Task: estimate the r²SCAN, for one domain at 0 K result for gold(III) oxide (Au2O3) (space group Fdd2).
Answer: magnitude of the longitudinal piezoelectric coefficient d33 along c 1.7 pC/N

Task: estimate the r²SCAN+rVV10, for one domain at 0 K result for BaGa2GeS6 (space group P1).
Answer: magnitude of the longitudinal piezoelectric coefficient d33 along c 1.0 pC/N

Q: What does r²SCAN, for one domain at 0 K give for SrMgTaN3 (space group Cc)?
A: The magnitude of the longitudinal piezoelectric coefficient d33 along c is 7.1 pC/N.

Q: What does r²SCAN, for one domain at 0 K give for Na4Al3Si3O12Cl (space group P6_3)?
A: The magnitude of the longitudinal piezoelectric coefficient d33 along c is 2.0 pC/N.

Task: estimate the r²SCAN, for one domain at 0 K result for Ba3Sr2CaO6 (space group Pmm2).
Answer: magnitude of the longitudinal piezoelectric coefficient d33 along c 9.8 pC/N

Q: What does r²SCAN+rVV10, for one domain at 0 K give for Zn2(NO3)Cl3 (space group C2)?
A: The magnitude of the longitudinal piezoelectric coefficient d33 along c is 0.0 pC/N.

Task: estimate the r²SCAN, for one domain at 0 K result for CeHf2O6 (space group Pca2_1).
Answer: magnitude of the longitudinal piezoelectric coefficient d33 along c 5.4 pC/N

Task: estimate the r²SCAN, for one domain at 0 K result for orthorhombic hydrogen cyanide (space group Imm2).
Answer: magnitude of the longitudinal piezoelectric coefficient d33 along c 15.8 pC/N

Q: What does a symmetry test for piezoelectricity give for BaMgH4 (space group Cmcm)?
A: The magnitude of the longitudinal piezoelectric coefficient d33 along c is 0.0 pC/N, the maximum electromechanical coupling coefficient k_t² is 0.0 %, the largest d33 over all crystal orientations is 0.0 pC/N, the maximum longitudinal piezoelectric stress coefficient is 0.00 C/m2, the maximum piezoelectric voltage constant g33 is 0 mV m/N and the hydrostatic piezoelectric coefficient dh is 0.0 pC/N.

Task: estimate the r²SCAN, for one domain at 0 K result for beryllium titanate (BeTiO3) (space group Amm2).
Answer: magnitude of the longitudinal piezoelectric coefficient d33 along c 0.7 pC/N

Q: What does r²SCAN, for one domain at 0 K give for Na2SiS3 (space group Cmc2_1)?
A: The magnitude of the longitudinal piezoelectric coefficient d33 along c is 6.4 pC/N.

Task: estimate the a symmetry test for piezoelectricity result for Na4Nb3SbO12 (space group R-3).
Answer: magnitude of the longitudinal piezoelectric coefficient d33 along c 0.0 pC/N, maximum electromechanical coupling coefficient k_t² 0.0 %, largest d33 over all crystal orientations 0.0 pC/N, maximum longitudinal piezoelectric stress coefficient 0.00 C/m2, max. clamped-film piezoelectric constant e31,f 0.00 C/m2 and maximum piezoelectric voltage constant g33 0 mV m/N

Task: estimate the r²SCAN, for one domain at 0 K result for kappa-alumina.
Answer: magnitude of the longitudinal piezoelectric coefficient d33 along c 3.3 pC/N

Q: What does a symmetry test for piezoelectricity give for Li2AlCl5 (space group P-1)?
A: The magnitude of the longitudinal piezoelectric coefficient d33 along c is 0.0 pC/N, the maximum electromechanical coupling coefficient k_t² is 0.0 %, the largest d33 over all crystal orientations is 0.0 pC/N, the maximum longitudinal piezoelectric stress coefficient is 0.00 C/m2, the max. clamped-film piezoelectric constant e31,f is 0.00 C/m2 and the maximum piezoelectric voltage constant g33 is 0 mV m/N.

Task: estimate the a symmetry test for piezoelectricity result for antifluorite Na2S (space group Fm-3m).
Answer: magnitude of the longitudinal piezoelectric coefficient d33 along c 0.0 pC/N, maximum electromechanical coupling coefficient k_t² 0.0 %, largest d33 over all crystal orientations 0.0 pC/N, maximum longitudinal piezoelectric stress coefficient 0.00 C/m2, maximum piezoelectric voltage constant g33 0 mV m/N and hydrostatic piezoelectric coefficient dh 0.0 pC/N

Q: What does r²SCAN, for one domain at 0 K give for K4Nb3SbO12 (space group R3m)?
A: The magnitude of the longitudinal piezoelectric coefficient d33 along c is 6.1 pC/N.